DFT results

Task: estimate the PBEsol+DMFT result for rhombohedral Hf2MnCo3 in R-3m, rhombohedral (-0.5% biaxial strain parallel to (0001)).
Answer: maximum dynamically screened moment of a d shell in the paramagnetic state 1.655 μ_B and highest instantaneous on-site magnetic moment of the d electrons 2.491 μ_B

Q: What does r2SCANh give for triclinic PSeSN3Cl2 in P-1, triclinic (fixed VSeSN3Cl2 cell)?
A: The calculated smallest direct gap is 1.021 eV.

Q: What does DFT-r2SCAN give for tetragonal Ta8Ru3Zn in P4/mmm, tetragonal?
A: The softest optical mode frequency at q = 0 (negative if unstable) is 44.54 cm^-1.

Q: What does DFT-r2SCAN give for orthorhombic Ba2RuPdZn in Imm2, orthorhombic?
A: The ΔHf is -0.14 eV atom⁻¹.

Q: What does DFT-HSE06 give for cubic MgMnCoPt in P-43m, cubic (remark: doubtful: it includes the strain energy of another functional's geometry)?
A: The energy relative to the F-43m ordering is 56.65 meV per atom.

Task: estimate the DFT-r2SCAN result for Nb6AlGa in Pm-3.
Answer: cell volume per atom 17.2 Å³ per atom

Q: What does MACE-MPA-0 (machine-learned potential) give for monoclinic Na4CdZnSn2 in C2/m, monoclinic?
A: The incompressibility is 23 GPa.

Task: estimate the PET-MAD-S 1.6 (machine-learned potential) result for monoclinic Zr2Ti2Si3GeTe4 in C2, monoclinic (remark: doubtful: it relaxed to a cell whose proportions differ from the given one's by over 8%).
Answer: incompressibility 44 GPa

Q: What does vdW-DF-C09 give for CaCdMo2O8 in I-4?
A: The electron effective mass is 1.10 m0.

Q: What does DFT-HSE06 give for orthorhombic Zn2GaMg in Pmma, orthorhombic (uniaxial strain ∥ [001]: +1%)?
A: The cell volume per atom is 17.2 Å³ per atom.

Q: What does r2SCAN+rVV10 give for GeGa2Te4 in R-3m?
A: The cell volume per atom is 27.1 Å³ per atom.

Task: estimate the DFT-r2SCAN result for Mg2SSe in C2/c.
Answer: ΔHf -1.56 eV atom⁻¹

Task: estimate the r2SCAN+D4 result for monoclinic C4H10N12O8 in C2/c, monoclinic (under 3 GPa pressure) (remark: doubtful: the k-points may have missed a band edge, or a crossing of bands).
Answer: directionally averaged hole effective mass (harmonic mean) 2.067 m0

Task: estimate the DFT-PBEsol result for trigonal PdPt2NiGe2 in P3m1, trigonal (under 4.5 GPa pressure).
Answer: cell volume per atom 14.3 Å³ per atom

Q: What does PBEsol+U give for cubic DyHgPb in F-43m, cubic?
A: The near-Fermi-level density of states (DOS, window half-width ≈ 0.2 eV) is 2.859 states/eV per atom, the Fermi velocity averaged over the Fermi surface is 1.048 10⁵ m/s, the spin polarization P close to the Fermi level is -82.70 % and the maximum atom-resolved spin moment is 4.538 μ_B.

Q: What does TASK give for orthorhombic Cs4Au2AsP in Amm2, orthorhombic?
A: The directionally averaged hole effective mass (harmonic mean) is 1.116 m0.

Task: estimate the DFT-PBEsol result for Al2Te3 in I41md (+1.2% uniaxial strain along [110]).
Answer: cell volume per atom 34.5 Å³ per atom

Task: estimate the BLYP result for LiTiIrSn in F-43m.
Answer: ΔHf -0.63 eV atom⁻¹

Task: estimate the DFT-r2SCAN result for orthorhombic Sc3Nb3Rh4In6 in Amm2, orthorhombic.
Answer: density ρ 8.290 g/cm³, nearest-neighbor distance averaged over all atoms 2.780 angstrom, cell parameter a 6.437 angstrom, b 12.76 angstrom, c lattice constant 7.384 angstrom and average nearest-neighbor distance at the 12-coordinate Nb site 2.991 angstrom

Q: What does DFT-PBEsol give for Ir3Ni in R-3m?
A: The density ρ is 19.83 g/cm³, the nearest-neighbor distance averaged over all atoms is 2.596 angstrom, the cell parameter a is 2.683 angstrom, the c lattice constant is 25.60 angstrom and the average nearest-neighbor distance at the 12-coordinate Ir site is 2.672 angstrom.

Q: What does DFT-PBEsol give for orthorhombic Ag2SnGeTe4 in Fmm2, orthorhombic (remark: without LO-TO splitting)?
A: The highest-frequency Γ mode without LO–TO splitting is 215 cm^-1.

Q: What does DFT-PBEsol give for orthorhombic FeGaZn in Pmmm, orthorhombic?
A: The ΔHf is -0.10 eV atom⁻¹.

Task: estimate the DFT-r2SCAN result for orthorhombic VPdSi in Pnma, orthorhombic.
Answer: calculated bandgap energy 0.00 eV

Task: estimate the DFT-r2SCAN result for trigonal Ti6O in P-31c, trigonal (-2% biaxial strain parallel to (0001)).
Answer: (0001) out-of-plane strain 1.122 %

Q: What does DFT-HSE06 give for trigonal V2RhS4Se2 in P3m1, trigonal?
A: The calculated bandgap energy is 0.00 eV.

Task: estimate the MS-PBEl result for trigonal GaInCr2O8 in P-3m1, trigonal.
Answer: cell volume per atom 16.0 Å³ per atom

Q: What does SCAN+rVV10 give for SbNi2GaO6 in R3 (remark: doubtful)?
A: The directionally averaged hole effective mass (harmonic mean) is 4.085 m0.

Q: What does DFT-r2SCAN give for monoclinic Ti6NbAl5 in P2/m, monoclinic (under 8 GPa pressure)?
A: The calculated bandgap energy is 0.00 eV.

Task: estimate the PBEsol+DMFT result for trigonal CrTiSiC3 in P3m1, trigonal.
Answer: maximum dynamically screened moment of a d shell in the paramagnetic state 1.360 μ_B and highest instantaneous on-site magnetic moment of the d electrons 2.224 μ_B

Task: estimate the MEAM (force field) result for monoclinic MnFe6 in C2/m, monoclinic (remark: not the ground state).
Answer: cell volume per atom 11.9 Å³ per atom

Q: What does DFT-PBEsol give for WMo2Ni2 in I4mm (-2.4% uniaxial strain along [001], other dimensions held)?
A: The calculated bandgap energy is 0.00 eV.

Task: estimate the DFT-r2SCAN result for orthorhombic ZrSi in Cmmm, orthorhombic (fixed TaSi cell).
Answer: near-Fermi-level density of states (DOS, window half-width ≈ 0.2 eV) 0.450 states/eV per atom and Fermi velocity averaged over the Fermi surface 4.997 10⁵ m/s